Computed values

RbPt2S3 in R-3m was studied in HSE, where its theoretical smallest valence-to-conduction band separation at the same k-point equals 2.17 eV, its theoretical Eg^SOC equals 2.07 eV and its theoretical smallest direct gap including spin–orbit coupling (SOC) equals 2.07 eV.

Bi(IO3)3 in P21/c was studied in HSE, where its theoretical smallest valence-to-conduction band separation at the same k-point equals 4.25 eV, its theoretical Eg^SOC equals 3.90 eV and its theoretical smallest direct gap including spin–orbit coupling (SOC) equals 3.90 eV.

Within r²SCAN+rVV10, Cs3TbTm2Se6 in C2/m (remark: 4f levels left out) is found to have a theoretical smallest valence-to-conduction band separation at the same k-point of 2.54 eV.

Within HSE, Al₂InBiSe₆ in C2/c, monoclinic is found to have a theoretical smallest valence-to-conduction band separation at the same k-point of 2.06 eV, a theoretical Eg^SOC of 1.52 eV and a theoretical smallest direct gap including spin–orbit coupling (SOC) of 1.79 eV.

CuCaRbF₆ in Imma, orthorhombic was studied in HSE, where its theoretical smallest valence-to-conduction band separation at the same k-point equals 3.60 eV.

Within HSE, huntite-type YFe₃B₄O₁₂ in R32, rhombohedral is found to have a theoretical smallest valence-to-conduction band separation at the same k-point of 3.78 eV.

Within HSE, VHg₃O₂F₆ in C2/m, monoclinic is found to have a theoretical smallest valence-to-conduction band separation at the same k-point of 2.69 eV and a theoretical Eg^SOC of 2.64 eV.

Within HSE, KI₂ in I4/mmm, tetragonal is found to have a theoretical smallest valence-to-conduction band separation at the same k-point of 2.09 eV, a theoretical Eg^SOC of 1.88 eV and a theoretical smallest direct gap including spin–orbit coupling (SOC) of 1.92 eV.

Er₂TbNa₃S₆ in C2/m, monoclinic was studied in HSE (remark: 4f levels left out), where its theoretical smallest valence-to-conduction band separation at the same k-point equals 3.62 eV.

SnBi₄Se₇ in P3̄m1, trigonal was studied in HSE, where its theoretical smallest valence-to-conduction band separation at the same k-point equals 0.74 eV, its theoretical Eg^SOC equals 0.12 eV and its theoretical smallest direct gap including spin–orbit coupling (SOC) equals 0.12 eV.

Within HSE, Rb3KTc2O8 in P-3m1 is found to have a theoretical smallest valence-to-conduction band separation at the same k-point of 1.54 eV.

Within HSE, C₂₀H₂₂N₄O₆ in P1̄, triclinic is found to have a theoretical smallest valence-to-conduction band separation at the same k-point of 3.36 eV and a theoretical Eg^SOC of 3.29 eV.

Within HSE, C9H7ClF3NO4S in P-1 is found to have a theoretical smallest valence-to-conduction band separation at the same k-point of 3.88 eV and a theoretical Eg^SOC of 3.88 eV.

Cu₂O₅S in Pnnm, orthorhombic was studied in HSE, where its theoretical smallest valence-to-conduction band separation at the same k-point equals 2.88 eV.

CdPuO₈Te₂ in C2/m, monoclinic was studied in r²SCAN+rVV10, where its theoretical smallest valence-to-conduction band separation at the same k-point equals 1.65 eV and its theoretical Eg^SOC equals 1.35 eV.

Within HSE, CeNiB₂O₆ in R3̄, rhombohedral is found to have a theoretical smallest valence-to-conduction band separation at the same k-point of 2.99 eV.